Calculated properties

Compound & Space group & Functional & Remark & Result \\
\hline
Pb(BF$_4$)$_2$ & C2/m & HSE & - & calculated minimum direct band gap 7.98 eV; calculated energy gap including spin-orbit interaction 6.85 eV; calculated minimum direct band gap with spin-orbit coupling 7.20 eV \\
Pr$_2$OCl$_3$ & C2/m & HSE & 4f levels left out & calculated minimum direct band gap 1.68 eV \\